At the LDA level, SrMgPd6 [P4/mmm] shows a volume per atom of 16.0 Å³/atom.
According to r²SCAN, Al3 Cr1 [I4/mmm] (remark: not the ground state) has a volume per atom of 14.5 Å³/atom.
At the rVV10 level, hexagonal Ge₂Bi₂Te₅ [P3̄m1] shows a volume per atom of 32.7 Å³/atom.
According to LDA, Ga1 Hf2 Mn3 [R3̄m] (+0.5% biaxial strain in the (0001) plane) has a volume per atom of 13.7 Å³/atom.